Simulation summary

With LAK on r2SCAN geometries, we obtain for diamond (Fd-3m) with Si on 0.781% of the C sites (1.4×10²¹ cm⁻³) (periodic array of neutral dopants, at the undoped r2SCAN lattice, no spin-orbit coupling) (remark: not checked against measurements) a doping-induced valence band edge shift (aligned at the host cores) of 0.077 eV, a VBM spectral weight of 96 %, a Si share of the VB edge of 2.2 %, a CBM shift upon doping, with host-core alignment of -0.025 eV, an unfolded weight at the conduction band edge Ec of 98 % and a percentage contribution of silicon to the conduction band minimum (CBM) of 2.6 %.

Calculations on ZnSe (F-43m) with Al on 3.12% of the Zn sites (6.9×10²⁰ cm⁻³) (periodic array of neutral dopants, at the undoped r2SCAN lattice, no spin-orbit coupling) with HSE06 on r2SCAN geometries (remark: not checked against measurements) yield a doping-induced valence band edge shift (aligned at the host cores) of -0.068 eV, a VBM spectral weight of 98 %, an Al share of the VB edge of 0.1 %, a CBM shift upon doping, with host-core alignment of -0.131 eV, an unfolded weight at the conduction band edge Ec of 99 % and a percentage contribution of aluminum to the conduction band minimum (CBM) of 2.1 %.

With TASK on r2SCAN geometries, we obtain for InN:O (P6₃mc) with [O] = 4.5×10²⁰ cm⁻³ (1.39% of N sites) (neutral dopants in a periodic supercell, undoped r2SCAN lattice parameters, without SOC) (remark: not checked against measurements) a doping-induced valence band edge shift (aligned at the host cores) of -0.029 eV, a VBM spectral weight of 98 %, an O share of the VB edge of 0.1 %, a CBM shift upon doping, with host-core alignment of -0.066 eV, an unfolded weight at the conduction band edge Ec of 99 % and a percentage contribution of oxygen to the conduction band minimum (CBM) of 0.5 %.

Calculations on Br-doped CdTe (F-43m, 2.3×10²⁰ cm⁻³, 1.56% of Te sites substituted) (periodically arranged neutral impurities, cell dimensions from r2SCAN+rVV10 for the undoped crystal, no spin-orbit interaction) with LAK on r2SCAN geometries (remark: not checked against measurements) yield a doping-induced valence band edge shift (aligned at the host cores) of -0.024 eV, a VBM spectral weight of 97 %, a Br share of the VB edge of 0.1 %, a CBM shift upon doping, with host-core alignment of -0.067 eV, an unfolded weight at the conduction band edge Ec of 97 % and a percentage contribution of bromine to the conduction band minimum (CBM) of 0.7 %.

Calculations on In2O3 (cubic, Ia-3) with a substitutional P content of 9.5×10²⁰/cm³ (3.12% of In lattice sites) (r2SCAN cell dimensions of the dopant-free crystal, periodic neutral dopants on 6-coordinate sites with O ligands, local point group 2, spin-orbit effects excluded) with TASK on r2SCAN geometries (remark: not checked against measurements) yield a doping-induced valence band edge shift (aligned at the host cores) of -0.085 eV, a VBM spectral weight of 73 %, a P share of the VB edge of 0.0 %, a CBM shift upon doping, with host-core alignment of -0.229 eV, an unfolded weight at the conduction band edge Ec of 91 % and a percentage contribution of phosphorus to the conduction band minimum (CBM) of 0.8 %.

Calculations on I-doped CdTe (F-43m, 2.3×10²⁰ cm⁻³, 1.56% of Te sites substituted) (periodically arranged neutral impurities, cell dimensions from r2SCAN+rVV10 for the undoped crystal, no spin-orbit interaction) with TASK on r2SCAN geometries (remark: not checked against measurements) yield a doping-induced valence band edge shift (aligned at the host cores) of -0.022 eV, a VBM spectral weight of 97 %, an I share of the VB edge of 0.2 %, a CBM shift upon doping, with host-core alignment of -0.037 eV, an unfolded weight at the conduction band edge Ec of 100 % and a percentage contribution of iodine to the conduction band minimum (CBM) of 0.5 %.

With LAK on r2SCAN geometries, we obtain for zinc-blende SiC (3C, F-43m) with 3.12% Se substitution on the Si sublattice (1.5×10²¹ dopants/cm³) (neutral impurities periodically arranged on sites of -43m symmetry, undoped crystal's r2SCAN cell dimensions, no spin-orbit interaction) (remark: not checked against measurements; another form is close in energy, and other methods may prefer it) a doping-induced valence band edge shift (aligned at the host cores) of -0.097 eV, a VBM spectral weight of 99 %, a Se share of the VB edge of 0.5 %, a CBM shift upon doping, with host-core alignment of -0.232 eV, an unfolded weight at the conduction band edge Ec of 97 % and a percentage contribution of selenium to the conduction band minimum (CBM) of 9.0 %.

Calculations on anatase TiO2 (I41/amd) with Ce on 1.56% of the Ti sites (4.6×10²⁰ cm⁻³) (periodic array of neutral dopants, at the undoped r2SCAN lattice, no spin-orbit coupling) with r2SCAN (remark: not checked against measurements) yield a doping-induced valence band edge shift (aligned at the host cores) of -0.008 eV, a VBM spectral weight of 97 %, a Ce share of the VB edge of 0.8 %, a CBM shift upon doping, with host-core alignment of 0.016 eV, an unfolded weight at the conduction band edge Ec of 97 % and a percentage contribution of cerium to the conduction band minimum (CBM) of 0.1 %.

Calculations on 2H-MoS2 (P63/mmc) with I on 1% of the S sites (3.7×10²⁰ cm⁻³) (bulk layered crystal, periodic array of neutral dopants, at the undoped r2SCAN+rVV10 lattice, no spin-orbit coupling) with LAK on r2SCAN+rVV10 geometries (remark: not checked against measurements; its carriers are neither clearly free nor bound) yield a doping-induced valence band edge shift (aligned at the host cores) of -0.007 eV, a VBM spectral weight of 99 %, an I share of the VB edge of 0.1 % and an exchange splitting of the valence band maximum (minority minus majority spin) of 0.018 eV.

Calculations on tetragonal SnO2 (P42/mnm) doped with 5.7×10²⁰ cm⁻³ As (2.08% of the Sn sites) (neutral dopants in a periodic supercell, undoped r2SCAN lattice parameters, without SOC) with TASK on r2SCAN geometries (remark: not checked against measurements) yield a doping-induced valence band edge shift (aligned at the host cores) of 0.002 eV, a VBM spectral weight of 99 %, an As share of the VB edge of 0.0 %, a CBM shift upon doping, with host-core alignment of -0.215 eV, an unfolded weight at the conduction band edge Ec of 92 % and a percentage contribution of arsenic to the conduction band minimum (CBM) of 5.0 %.

Calculations on Sb-doped InP (F-43m, 3.1×10²⁰ cm⁻³, 1.56% of P sites substituted) (periodically arranged neutral impurities, cell dimensions from r2SCAN+rVV10 for the undoped crystal, no spin-orbit interaction) with TASK on r2SCAN geometries (remark: not checked against measurements) yield a doping-induced valence band edge shift (aligned at the host cores) of 0.045 eV, a VBM spectral weight of 95 %, a Sb share of the VB edge of 5.7 %, a CBM shift upon doping, with host-core alignment of 0.013 eV, an unfolded weight at the conduction band edge Ec of 98 % and a percentage contribution of antimony to the conduction band minimum (CBM) of 0.4 %.

Calculations on anatase TiO2 (I41/amd) with Sb on 3.12% of the Ti sites (9.1×10²⁰ cm⁻³) (periodic array of neutral dopants, at the undoped r2SCAN lattice, no spin-orbit coupling) with r2SCAN (remark: not checked against measurements) yield a doping-induced valence band edge shift (aligned at the host cores) of -0.055 eV, a VBM spectral weight of 99 %, a Sb share of the VB edge of 0.1 %, a CBM shift upon doping, with host-core alignment of 0.055 eV, an unfolded weight at the conduction band edge Ec of 95 % and a percentage contribution of antimony to the conduction band minimum (CBM) of 0.1 %.

With r2SCAN, we obtain for InAlP2 (P-4m2) with Ge on 1.56% of the P sites (3.4×10²⁰ cm⁻³) (ordered alloy, periodic array of neutral dopants, at the undoped r2SCAN lattice, no spin-orbit coupling) (remark: not checked against measurements) a doping-induced valence band edge shift (aligned at the host cores) of 0.052 eV, a VBM spectral weight of 78 %, a Ge share of the VB edge of 7.5 %, an exchange splitting of the valence band maximum (minority minus majority spin) of -0.086 eV, a CBM shift upon doping, with host-core alignment of 0.010 eV and an unfolded weight at the conduction band edge Ec of 99 %.

With TASK on r2SCAN geometries, we obtain for CdTe (F-43m) with Na on 3.12% of the Cd sites (4.5×10²⁰ cm⁻³) (periodic array of neutral dopants, at the undoped r2SCAN+rVV10 lattice, no spin-orbit coupling) (remark: not checked against measurements) a doping-induced valence band edge shift (aligned at the host cores) of 0.043 eV, a VBM spectral weight of 98 %, a Na share of the VB edge of 0.0 %, a CBM shift upon doping, with host-core alignment of 0.099 eV, an unfolded weight at the conduction band edge Ec of 95 % and a percentage contribution of sodium to the conduction band minimum (CBM) of 0.0 %.

Calculations on InGaZnO4 in the R3m structure with 11.1% Sc occupancy of the Zn positions (dopant density 1.4×10²¹ cm⁻³) (ordered uncharged dopants in a crystal with separate gallium and zinc layers, r2SCAN-optimized lattice of the undoped material, spin-orbit effects ignored) with HSE06 on r2SCAN geometries (remark: not checked against measurements) yield a doping-induced valence band edge shift (aligned at the host cores) of -0.158 eV, a VBM spectral weight of 72 %, a Sc share of the VB edge of 0.4 %, a CBM shift upon doping, with host-core alignment of -0.129 eV, an unfolded weight at the conduction band edge Ec of 99 % and a percentage contribution of scandium to the conduction band minimum (CBM) of 0.7 %.

Calculations on Se-doped SiGe (F-43m, 7.3×10²⁰ cm⁻³, 3.12% of Si sites substituted) (ordered alloy, periodic neutral dopants on -43m-symmetry sites, pristine r2SCAN cell, no SOC) with r2SCAN (remark: not checked against measurements; its carriers are neither clearly free nor bound) yield a doping-induced valence band edge shift (aligned at the host cores) of -0.099 eV, a VBM spectral weight of 96 % and a Se share of the VB edge of 2.1 %.

Calculations on InAlP2:Cd (P-4m2, [Cd] = 6.8×10²⁰ cm⁻³, 6.25% of In sites) (long-range-ordered alloy, regularly spaced neutral dopants, constrained to the pristine r2SCAN cell, no SO coupling) with HSE06 on r2SCAN geometries (remark: not checked against measurements) yield a doping-induced valence band edge shift (aligned at the host cores) of 0.130 eV, a VBM spectral weight of 94 %, a Cd share of the VB edge of 3.1 %, a CBM shift upon doping, with host-core alignment of 0.062 eV, an unfolded weight at the conduction band edge Ec of 99 % and a percentage contribution of cadmium to the conduction band minimum (CBM) of 1.4 %.

With r2SCAN, we obtain for GaN:Sc (P63mc, [Sc] = 2.7×10²¹ cm⁻³, 6.25% of Ga sites) (neutral dopants in a periodic supercell, undoped r2SCAN lattice parameters, without SOC) (remark: not checked against measurements) a doping-induced valence band edge shift (aligned at the host cores) of -0.094 eV, a VBM spectral weight of 91 %, a Sc share of the VB edge of 1.0 %, a CBM shift upon doping, with host-core alignment of 0.112 eV, an unfolded weight at the conduction band edge Ec of 96 % and a percentage contribution of scandium to the conduction band minimum (CBM) of 0.8 %.

Calculations on Zn2SnO4 (P4122) with 6.25% Hf substitution for Zn (1.5×10²¹ cm⁻³) (r2SCAN cell dimensions of the dopant-free crystal, periodic neutral dopants on 6-coordinate sites with O ligands, local point group 2, spin-orbit effects excluded) with r2SCAN (remark: not checked against measurements; another form is close in energy, and other methods may prefer it) yield a doping-induced valence band edge shift (aligned at the host cores) of -0.100 eV, a VBM spectral weight of 84 %, a Hf share of the VB edge of 0.2 %, a CBM shift upon doping, with host-core alignment of -0.100 eV, an unfolded weight at the conduction band edge Ec of 99 % and a percentage contribution of hafnium to the conduction band minimum (CBM) of 1.3 %.

Calculations on heavily manganese-doped 4H-SiC (P6_3mc) with 1.56% silicon-site substitution (7.6×10²⁰ cm⁻³) (periodic neutral impurity centers of 3m symmetry, pseudo-cubic site with a first shell of 4 C, pristine r2SCAN lattice vectors, non-SOC calculation) with LAK on r2SCAN geometries (remark: not checked against measurements; another form is close in energy, and other methods may prefer it) yield a doping-induced valence band edge shift (aligned at the host cores) of -0.064 eV, a VBM spectral weight of 88 %, a Mn share of the VB edge of 1.3 % and an exchange splitting of the valence band maximum (minority minus majority spin) of 0.027 eV.

With TASK on r2SCAN geometries, we obtain for wz-CdSe (P6_3mc) with Ga substituting on 6.25% of the Cd sites, 1.1×10²¹ cm⁻³ (periodically arranged neutral impurities, cell dimensions from r2SCAN+rVV10 for the undoped crystal, no spin-orbit interaction) (remark: not checked against measurements; its carriers are neither clearly free nor bound) a doping-induced valence band edge shift (aligned at the host cores) of -0.058 eV, a VBM spectral weight of 94 % and a Ga share of the VB edge of 0.2 %.

With r2SCAN, we obtain for ZnS in the cubic F-43m structure with 1.56% of the Zn atoms replaced by Al (4.0×10²⁰ cm⁻³) (neutral dopants in a periodic supercell, undoped r2SCAN lattice parameters, without SOC) (remark: not checked against measurements) a doping-induced valence band edge shift (aligned at the host cores) of -0.025 eV, a VBM spectral weight of 96 %, an Al share of the VB edge of 0.0 %, a CBM shift upon doping, with host-core alignment of -0.037 eV, an unfolded weight at the conduction band edge Ec of 99 % and a percentage contribution of aluminum to the conduction band minimum (CBM) of 0.9 %.

Calculations on heavily germanium-doped AlSb (F-43m, 1.1×10²¹ dopant atoms/cm³ on 6.25% of the aluminum sites) (periodically arranged neutral impurities, cell dimensions from r2SCAN+rVV10 for the undoped crystal, no spin-orbit interaction) with TASK on r2SCAN geometries (remark: not checked against measurements) yield a doping-induced valence band edge shift (aligned at the host cores) of -0.028 eV, a VBM spectral weight of 99 %, a Ge share of the VB edge of 1.2 %, an exchange splitting of the valence band maximum (minority minus majority spin) of 0.030 eV, a CBM shift upon doping, with host-core alignment of 0.010 eV and an unfolded weight at the conduction band edge Ec of 81 %.

Calculations on β-Ga2O3:Y (C2/m, [Y] = 6.3×10²⁰ cm⁻³, on 1.67% of Ga sites) (ordered array of neutral impurities, 6 nearest-neighbor O, pure host's r2SCAN lattice, spin-orbit coupling neglected) with r2SCAN (remark: not checked against measurements) yield a doping-induced valence band edge shift (aligned at the host cores) of -0.006 eV, a VBM spectral weight of 98 %, an Y share of the VB edge of 0.1 %, a CBM shift upon doping, with host-core alignment of 0.063 eV, an unfolded weight at the conduction band edge Ec of 97 % and a percentage contribution of yttrium to the conduction band minimum (CBM) of 0.4 %.